Computed values

an O vacancy with added 2 H near the interface of amorphous HfO2 on amorphous In3GaZn2O8, 0.5 Å into the amorphous In3GaZn2O8 from interface 1
functional: TASK
remark: one site in one model; the glass itself may hold the carrier; the passivant doesn't stay bonded at the defect; a nearby site is lower; a lower state of another sort isn't counted; includes a wider rearrangement of the stack; the same calculation in HSE06 missed its lab check
E(+4/+2) − E_V, with E_V of amorphous In3GaZn2O8: 0.58 eV

vacant O site near the boundary between non-crystalline Al2O3 and non-crystalline In3GaZn2O8, 2.1 Å into the amorphous Al2O3 from interface 2, at a site bonded to 2 Al
functional: HSE06 hybrid DFT
remark: one site in one model; one charge is only metastable; this method missed its lab check
E(+1/0) − E_V, with E_V of amorphous In3GaZn2O8: 2.42 eV
(+1/0) charge transition level below the CBM of amorphous In3GaZn2O8: -0.16 eV
E(+1/0) − E_V, with E_V of amorphous Al2O3: 2.83 eV
(+1/0) charge transition level below the CBM of amorphous Al2O3: 2.61 eV